{"compound": "AgIn4AlSe8", "space_group": "P-42m", "method": "r2SCAN", "remark": "without LO-TO splitting", "highest zone-center phonon frequency [cm-1]": 359}
{"compound": "InGa2P3", "space_group": "#156", "method": "LDA", "volume [Å³/atom]": 21.5}
{"compound": "La2CuAsS5", "space_group": "#46", "system": "fixed La2CuSbS5 cell", "method": "r2SCAN", "remark": "without LO-TO splitting", "highest zone-center phonon frequency [cm-1]": 380}
{"compound": "KNa2POS3", "space_group": "Cm", "system": "at 0.5 GPa", "method": "DD-PBE0", "calculated smallest direct gap [eV]": 5.553}
{"compound": "PdCoO2 delafossite", "system": "under biaxial strain of +2.4% in the (0001) plane", "method": "HSE06", "lowest optical phonon at the zone centre (negative if imaginary) [cm⁻¹]": 171.0}
{"compound": "TiTaC2", "space_group": "#99", "method": "HSE06", "density of states within about 0.4 eV of the Fermi level [states/eV per atom]": 0.227}
{"compound": "Sn3SiO8", "space_group": "#143", "method": "rigid-ion Morse (force field)", "shear modulus (Hill average) [GPa]": 7.44, "Young's modulus (Hill average) [GPa]": 21.27, "highest zone-centre vibration of the computed cell [cm⁻¹]": 992.1, "Poisson's ratio (Hill average)": 0.429}
{"compound": "LiZrRuP", "space_group": "#216", "method": "PBEsol", "elastic constant C44 [GPa]": 81.94, "Poisson's ratio (Hill average)": 0.330, "longitudinal speed of sound in a polycrystal [km/s]": 6.027, "transverse speed of sound in a polycrystal [km/s]": 3.037, "elastic Debye temperature [K]": 422.5}